DFT results

| Formula | Symmetry | System | Theory | Remark | Isotropic hyperfine parameter a for zirconium-91 [MHz] |
|---|---|---|---|---|---|
| monoclinic ZrO₂ | No. 14 | C at the O position (C_O), charge +2, spin 1, on the O site with 3 Zr at a mean 2.09 Å, about C1 symmetry, nucleus: Zr with 6 O at 2.03 to 2.32 Å and 1 C at 2.44 Å, 2.44 Å from the atom with the most spin | PBEsol on HSE06 geometries | this charge is never the stable one; the ground state is unsure; the isotropic part is numerically unsure by about 3 MHz; the isotropic part lacks core polarization | -24.3 |
| ordered Hf₀.₅Zr₀.₅O₂ | No. 7 | Ti at the Hf position (Ti_Hf), polar orthorhombic phase, Hf and Zr in alternate (001) planes, charge +2, spin 1, about C1 symmetry, nucleus: Zr with 7 O at 2.10 to 2.23 Å, 2.19 Å from the atom with the most spin | PBEsol on HSE06 geometries | hardly checked against measurements for such a metal; a lower, rearranged state exists; the isotropic part is numerically unsure by about 3 MHz; the isotropic part lacks core polarization | 4.29 |